When ScVAl intermetallic [Imma] is calculated with DFT (r2SCAN), the worst-axis resistivity scaling figure of merit ρ0 × λ is 31.8 ×10⁻¹⁶ Ω m². We ran DFT (r2SCAN) on Fe2RhIr6 [P-1] and found that its worst-axis resistivity scaling figure of merit ρ0 × λ is 16.6 ×10⁻¹⁶ Ω m².